Calculated properties

crystal; symmetry; case; theory; result
ordered Mg0.25Cd0.75ZnZr; I4mm; -; PBEsol; cell volume per atom 18.8 Å³/atom
AuKS; Pnma; -; r2SCAN; "calculated density 4.784 g/cm^3; average nearest-neighbour interatomic distance 2.601 Å; unit-cell parameter a 10.42 Å; b lattice parameter 6.059 Å; lattice parameter c 5.895 Å; mean bond length between the Au site and its 2 nearest neighbours 2.329 Å"
SnSi5; Imm2; -; PBEsol; cell volume per atom 22.1 Å³/atom
CTiV; P-3m1; 2 + 2 superlattice; GFN1-xTB (tight binding); cell volume per atom 11.5 Å³/atom